When the etch step CH3Cl(g) → CH3 (on 1 O) + Cl (on 1 Al) (CH3Cl breaking its C-Cl bond) on pristine α-Al2O3(1-102) (1.22 nm² cell) is calculated with r2SCAN+rVV10 (remark: charges from the smooth valence density), the combined Bader charge at the saddle point of the atoms originally in the gas phase is -0.19 e and the total Bader charge of the gas-derived atoms in the adsorbed product state is -0.26 e.